Computed values

r2SCAN+rVV10//rev-vdW-DF2 run on Ni(PF3)2* dissociation into Ni(PF3)* and PF3* on the Al/Ni-terminated NiAl(110) surface (remark: the same calculation in rev-vdW-DF2 missed its lab check) finished: E_a from the adsorbed reactant = 0.54 eV
r2SCAN+rVV10//rev-vdW-DF2 run on the reaction MoCl4* → MoCl3* + Cl* on Mo(321) (remark: the same calculation in rev-vdW-DF2 missed its lab check; it probably has a faster way to split; a reactant or product has no intact minimum; further bonds break past the saddle) finished: E_a from the adsorbed reactant = 0.05 eV, apparent activation barrier, referenced to the gas-phase reactant = -6.16 eV
RPBE//rev-vdW-DF2 run on the reaction Al(Me-amd)(C2H5)* → Al(Me-amd)* + C2H5* on Al-terminated θ-CuAl2(001), Me-amd: N,N'-dimethylacetamidinate finished: E_a from the adsorbed reactant = 1.02 eV
r2SCAN+rVV10//rev-vdW-DF2 run on reaction Ru(C2H5)Cp(CO)2* → Ru(cyclo[CCHCHCHCH])(C2H5)(CO)2* + H* on Ru(0001) precovered with 1.3 (Cp) per nm², 1.59 nm² surface supercell (remark: the same calculation in rev-vdW-DF2 missed its lab check on clean surfaces' barriers) finished: E_a from the adsorbed reactant = 0.10 eV, apparent activation barrier, referenced to the gas-phase reactant = -3.13 eV, transition-state destabilization relative to the clean surface, both energies referenced to the gas (positive = less stable) = 0.03 eV
rev-vdW-DF2 run on Al(Me-amd)(C2H5)2* dissociation into Al(Me-amd)(C2H5)* and C2H5* on Al/Co-terminated CoAl(110), Me-amd: N,N'-dimethylacetamidinate (remark: this method missed its lab check) finished: E_a from the adsorbed reactant = 0.23 eV, apparent activation barrier, referenced to the gas-phase reactant = -1.69 eV
r2SCAN+rVV10//rev-vdW-DF2 run on dissociation of adsorbed TiBr4 into adsorbed TiBr3 and adsorbed Br on the Si-terminated (021) surface of C49-TiSi2 (indexed with a < c < b) (remark: the same calculation in rev-vdW-DF2 missed its lab check; DFT didn't follow the whole path) finished: E_a from the adsorbed reactant = 0.05 eV, apparent activation barrier, referenced to the gas-phase reactant = -0.48 eV
rev-vdW-DF2 run on SiCl2I* → SiClI* + Cl* on the Si-terminated tetragonal WSi2(112) surface (remark: this method missed its lab check; the saddle has no imaginary mode on a rigid slab) finished: E_a from the adsorbed reactant = 0.07 eV
optB88-vdW//rev-vdW-DF2 run on reaction Ir(acac)(CO)2* → Ir(CH3C(O)CHC(CH2)O)(CO)2* + H* on Al/Ir-terminated IrAl(110), acac: acetylacetonate (remark: the same calculation in rev-vdW-DF2 missed its lab check) finished: E_a from the adsorbed reactant = 0.84 eV, apparent activation barrier, referenced to the gas-phase reactant = -1.84 eV
RPBE//rev-vdW-DF2 run on ligand dissociation step Ru(cyclo[CCHCHCHCHCH])(ad) → cyclo[CCHCHCHCHCH](ad) + Ru(ad) on the Al-terminated (100) facet of RuAl (remark: only an estimate, as no saddle converged) finished: E_a from the adsorbed reactant = 0.60 eV
optB88-vdW//rev-vdW-DF2 run on SiBrI3* → SiBrI2* + I* on the Si-terminated TaSi2(10-12) surface (remark: the same calculation in rev-vdW-DF2 missed its lab check) finished: E_a from the adsorbed reactant = 0.14 eV, apparent activation barrier, referenced to the gas-phase reactant = -0.68 eV
rev-vdW-DF2 run on the reaction CH3N(CH3)CHCH(CH3)O* → CH3CHCHN(CH3)CH3* + O* on Ni/Si-terminated NiSi(111) (remark: this method missed its lab check) finished: E_a from the adsorbed reactant = 1.00 eV
rev-vdW-DF2 run on CCCHCC* dissociation into CHCC* and C2* on the Al/Rh-terminated RhAl(110) surface (remark: this method missed its lab check) finished: E_a from the adsorbed reactant = 1.85 eV
rev-vdW-DF2 run on the reaction H2* → 2 H* on Mo/N-terminated β-Mo2N(001) (remark: this method missed its lab check) finished: E_a from the adsorbed reactant = 0.18 eV, apparent activation barrier, referenced to the gas-phase reactant = -0.39 eV
optB88-vdW//rev-vdW-DF2 run on breakdown of CHNH already adsorbed on iridium (111) into CH* and NH* (remark: the same calculation in rev-vdW-DF2 missed its lab check) finished: E_a from the adsorbed reactant = 1.47 eV
optB88-vdW//rev-vdW-DF2 run on the reaction PH2* → PH* + H* on Ru/Si-terminated CsCl-type RuSi(110) (remark: the same calculation in rev-vdW-DF2 missed its lab check) finished: E_a from the adsorbed reactant = 0.79 eV
rev-vdW-DF2 run on CH3CCH* ⟶ CH3CC* + H* at the Si-terminated (011) facet of IrSi (lattice constants b < a < c) (remark: this method missed its lab check) finished: E_a from the adsorbed reactant = 1.20 eV, apparent activation barrier, referenced to the gas-phase reactant = -0.95 eV
optB88-vdW//rev-vdW-DF2 run on the reaction Ta(N(CH3)2)4(NH)* → Ta(N(CH3)2)4N* + H* on N-terminated ε-TaN(10-11) (remark: the same calculation in rev-vdW-DF2 missed its lab check) finished: E_a from the adsorbed reactant = 0.72 eV
r2SCAN+rVV10//rev-vdW-DF2 run on the reaction Ti(CH3)Cl* → TiCl* + CH3* on N/Ti-terminated TiN(100) (remark: the same calculation in rev-vdW-DF2 missed its lab check) finished: E_a from the adsorbed reactant = 1.65 eV
RPBE//rev-vdW-DF2 run on loss of one H atom from adsorbed CH3CH2CH2 to the Rh(111) surface, leaving CH3CHCH2* and H* finished: E_a from the adsorbed reactant = 0.40 eV
rev-vdW-DF2 run on loss of the CH3CH(CH3)O ligand from Al(CH3CH(CH3)O)Cl2* to form AlCl2* and CH3CH(CH3)O* on the Al-terminated (110) surface of Al3Ti (remark: this method missed its lab check) finished: E_a from the adsorbed reactant = 0.86 eV, apparent activation barrier, referenced to the gas-phase reactant = -1.81 eV
optB88-vdW//rev-vdW-DF2 run on the reaction W(C2H5)F4* → WF4* + C2H5* on W(110) (remark: the same calculation in rev-vdW-DF2 missed its lab check) finished: E_a from the adsorbed reactant = 0.29 eV
RPBE//rev-vdW-DF2 run on splitting of surface-bound SiI3N(C(CH3)(NCH(CH3)2))(CH(CH3)2) into surface-bound SiI3 and N,N'-diisopropylacetamidinate fragments on the Si-terminated (111) face of NiSi2, iPr-amd: N,N'-diisopropylacetamidinate (remark: a lower, chelated state may have been missed; the reactant is unbound in this method, so this means little) finished: E_a from the adsorbed reactant = 1.74 eV
optB88-vdW//rev-vdW-DF2 run on CH3NH2* → CH2NH2* + H* on the Si-terminated NbSi2(10-12) surface (remark: the same calculation in rev-vdW-DF2 missed its lab check; the surface itself rearranges) finished: E_a from the adsorbed reactant = 1.44 eV
optB88-vdW//rev-vdW-DF2 run on surface reaction SiH2N(C(CH3)(NCH3))(CH3)(ads) → SiHN(C(CH3)(NCH3))(CH3)(ads) + H(ads) on Ni(111) (remark: the same calculation in rev-vdW-DF2 missed its lab check) finished: E_a from the adsorbed reactant = 0.15 eV
optB88-vdW//rev-vdW-DF2 run on loss of one O atom from adsorbed CH3CCHC(CH3)O to the Al/Sc-terminated Al3Sc(111) surface, leaving CH3CCHCCH3* and O* (remark: the same calculation in rev-vdW-DF2 missed its lab check) finished: E_a from the adsorbed reactant = 0.55 eV
RPBE//rev-vdW-DF2 run on the reaction CH3CH(CH3)NC(CH3)(O)NC(CH3)CH3* → CH3CH(CH3)NC(CH3)O* + CH3C(CH3)N* on Co(0001) finished: E_a from the adsorbed reactant = 0.71 eV
rev-vdW-DF2 run on the reaction MoCl5* → MoCl4* + Cl* on Si-terminated hexagonal MoSi2(10-11) (remark: this method missed its lab check; the surface itself rearranges; it probably has a faster way to split) finished: E_a from the adsorbed reactant = 0.26 eV, apparent activation barrier, referenced to the gas-phase reactant = -2.80 eV
r2SCAN+rVV10//rev-vdW-DF2 run on SiF3I* → SiF3* + I* on the Si-terminated CoSi2(111) surface (remark: the same calculation in rev-vdW-DF2 missed its lab check) finished: E_a from the adsorbed reactant = 0.35 eV, apparent activation barrier, referenced to the gas-phase reactant = -0.01 eV
r2SCAN+rVV10//rev-vdW-DF2 run on the reaction SiFI* → SiF* + I* on Ni-terminated δ-Ni2Si(100) (axes b < a < c) (remark: the same calculation in rev-vdW-DF2 missed its lab check; an adsorbate has partly split; the saddle is mainly another motion than the bond's breaking) finished: E_a from the adsorbed reactant = 0.25 eV